DFT results

crystal & system & method & remark & result \\
\hline
4H-SiC:Be (P63mc, 1.56% of C sites, [Be] = 7.6×10²⁰ cm⁻³) & uncharged dopants in a regular array, each on a quasi-cubic site next to 4 silicon atoms, r2SCAN lattice as before doping, 3m symmetry at the dopant, SOC ignored & HSE06 on r2SCAN geometries & not checked against measurements; another form is close in energy, and other methods may prefer it; the valence band edge is ill-defined & calculated center energy of the second-lowest minority-spin in-gap band relative to E$_{v}$ 1.97 eV; calculated energy of the bottom of the second-lowest minority-spin in-gap impurity band above the valence-band maximum 1.73 eV; calculated E$_{top}$ − E$_{VBM}$ of the second-lowest minority-spin impurity band in the gap 2.18 eV; electron occupancy of the next-to-lowest minority-spin impurity band in the gap 0.0 %; localisation on Be of the second-lowest minority-spin in-gap impurity band 26 %; projection of the second-lowest minority-spin in-gap impurity band onto the atoms adjacent to Be 33 % \\
Cd-doped 3C-SiC (F-43m, 7.6×10²⁰ cm⁻³, 1.56% of Si sites substituted) & periodic charge-neutral doping, pristine r2SCAN lattice constants, SOC not included & r2SCAN & not checked against measurements; the valence band edge is ill-defined & calculated center energy of the second-lowest minority-spin in-gap band relative to E$_{v}$ 0.72 eV; calculated energy of the bottom of the second-lowest minority-spin in-gap impurity band above the valence-band maximum 0.62 eV; calculated E$_{top}$ − E$_{VBM}$ of the second-lowest minority-spin impurity band in the gap 0.82 eV; electron occupancy of the next-to-lowest minority-spin impurity band in the gap 4 %; localisation on Cd of the second-lowest minority-spin in-gap impurity band 18 %; projection of the second-lowest minority-spin in-gap impurity band onto the atoms adjacent to Cd 38 % \\
GaN (P63mc) with Sn on 2.78% of the N sites (1.2×10²¹ cm⁻³) & periodic array of neutral dopants, at the undoped r2SCAN lattice, no spin-orbit coupling & LAK on r2SCAN geometries & not checked against measurements & calculated center energy of the second-lowest minority-spin in-gap band relative to E$_{v}$ 1.82 eV; calculated energy of the bottom of the second-lowest minority-spin in-gap impurity band above the valence-band maximum 1.55 eV; calculated E$_{top}$ − E$_{VBM}$ of the second-lowest minority-spin impurity band in the gap 2.37 eV; electron occupancy of the next-to-lowest minority-spin impurity band in the gap 86 %; localisation on Sn of the second-lowest minority-spin in-gap impurity band 37 %; projection of the second-lowest minority-spin in-gap impurity band onto the atoms adjacent to Sn 27 % \\